Q: What does r2SCAN+U give for Lu24Cu23TiO72 (P-1)?
A: The crystal density is 8.74 g/cc and the E_hull (compound itself excluded from the hull) is 75 meV/atom.

Task: estimate the r2SCAN+rVV10 result for Mg3Te2Se (Cmc21).
Answer: bulk modulus 42 GPa

Task: estimate the r²SCAN result for P2-NaCoO2 (P63/mmc).
Answer: heat of formation -1.57 eV per atom

Task: estimate the HSE result for Ag2CdSiTeS3 (Cm).
Answer: computed minimum direct band gap 1.72 eV and computed Eg (with SOC) 1.50 eV